{"compound": "diamond cubic Si", "space_group": "Fd-3m", "system": "Sn on Si's site next to interstitial Cu, charge 0, spin 1/2, about C2v symmetry, nucleus: Cu with 9 Si at 2.44 to 2.79 Å and 1 Sn at 2.77 Å, part of the defect and with the most spin", "method": "r2SCAN on HSE06 geometries", "remark": "transition-metal guests' couplings missed their lab check; probably depends on the cell's size", "isotropic ⁶³Cu HFCC [MHz]": 1405, "⁶³Cu anisotropic hyperfine constant b (A∥ = a + 2b) [MHz]": 0.27}